Computed values

Task: estimate the DFT-PBEsol result for Ta4Re (I4/m) (at 10 GPa).
Answer: density of states within about 0.2 eV of the Fermi level 0.756 states/eV per atom

Task: estimate the DFT-PBEsol result for Ag7In3 (C2/m) (remark: doubtful).
Answer: density of states within about 0.2 eV of the Fermi level 0.252 states/eV per atom